First-principles data

Q: What does hybrid DFT (HSE06) give for CaZnPbAs2 [P-3m1]?
A: The band gap of a free layer in HSE06 is 1.31 eV.

Q: What does hybrid DFT (HSE06) give for PbHfN2 [P-3m1]?
A: The band gap of a free layer in HSE06 is 1.75 eV.